Simulation summary

According to HSE06-D3//r2SCAN+rVV10, clean MgO(100) with adsorbed O2 (associative (non-dissociative) adsorption at 0.71 nm⁻²) (remark: not checked against measurements) has a ΔE_ads (negative means binding) of -0.13 eV.
According to r2SCAN+rVV10, a freestanding (110)-oriented monoclinic Hf0.5Zr0.5O2 (P21/c) thin film with a thickness of 8 cation layers (layered Hf/Zr ordering, 1 adsorbed H2O per face, 38 Å² surface cell) (remark: not checked against measurements; sensitive to the arrangement of H) has a cation layer 7–8 spacing (numbering from the higher-E_vac side) of 1.347 Å.